DFT results

Pb4Se5Sn(100) (C2/m), 12.4 Å film; HSE06; calculated E_g 1.20 eV
HfNbSn(100) (I4/mmm), 6.0 Å film; rMS-RPBEl; calculated E_g 0.00 eV
GaAl3P3As, (11-20) film, about 10 Å thick (on the ordered crystal's own axes), with Sb for the outermost As; LDA; calculated E_g 1.50 eV
FeNi6 (I4/mmm); PBEsol; calculated E_g 0.00 eV
Ga2PSb(110) (I-42d), 12.3 Å film; HSE06; calculated E_g 1.42 eV
Lu2SnTe (I-42d); HISS+SOC; calculated E_g 0.93 eV
HfPdIn (P-62m); HSE06; calculated E_g 0.00 eV
I7Nb3Te (P3m1), two-dimensional structure, 3 layers; rev-vdW-DF2 (remark: doubtful: the gap is so narrow that the bands may be crossed or inverted); calculated E_g 0.06 eV